Calculated properties

| crystal | space group | case | theory | remark | result |
|---|---|---|---|---|---|
| chlorine-covered silicon (001)-2×1 surface with its in-plane lattice parameter changed by −1.5% | - | reaction SiCl2(g) + Cl* → SiCl3* (insertion in a surface bond) at a surface Si atom, 2.29 nm² cell | ωB97M-V//r²SCAN+rVV10 | not checked against measurements | reactant adsorption energy (negative if bound) -0.32 eV; energy of reaction, from isolated reactants to product -1.39 eV |
| Si2N2O | Cmc21 | vacancy of O next to a vacancy of Si, charge 0, spin 1, about C1 symmetry, nucleus: N with 2 Si at 1.70 to 1.71 Å, 3.0 Å from the atom with the most spin | HSE06 | the ground state is unsure | isotropic hyperfine parameter A_iso of ¹⁴N 21.9 MHz; ¹⁴N dipolar HFCC A_dip (A∥ = A_iso + 2A_dip) 17.1 MHz; quadrupolar coupling constant C_Q for nitrogen-14 4.55 MHz; η 0.58; Voronoi atomic spin population ρ 0.753 electrons; site-projected net spin of s character (PAW sphere) 0.025 electrons |
| anatase TiO2 with 1 Be for Ti and 1 O vacancy in 12 formula units | - | lowest arrangement found, stress-free, space group Cm, the ideal anatase cell's axes a ≤ b | LDA | the same calculation in r2SCAN+rVV10 missed its lab check | wavenumber of the soft transverse optical phonon polarised along a 98 1/cm; ω_soft (E ∥ b) 298 1/cm; c-axis soft-mode frequency 358 1/cm; relative weight of the soft mode in the phonon part of the permittivity (E ∥ a) 0.14; relative contribution of the soft mode to the lattice dielectric constant along b 0.14; soft-mode fraction of the ionic dielectric constant along c 0.28 |
| bare TiN(100) | - | surface Ti atom (bonded to 5 N, and to I of the adsorbate; 0.1 Å below the adsorbate-free surface's top heavy atom; one of 4 alike) beside intact adsorbed HfI4, coverage 0.86 per nm² | RPBE ΔSCF on r²SCAN+rVV10 geometries | its lab check passed, but had no case like this; its calibration, in a metal, may not carry over | Ti 2p3/2 core-level binding energy relative to E_F (calibrated against one experimental peak) 454.76 eV |